r2SCAN+U predicts that TlMnInF6 (P-31c, #163) has a VB effective density of states at 300 K of 2e+20 cm⁻³, a valence-band separation Ev1 − Ev2 within the VBM spin channel of 0.02 eV and an energy distance to the opposite-spin VBM of 1.22 eV.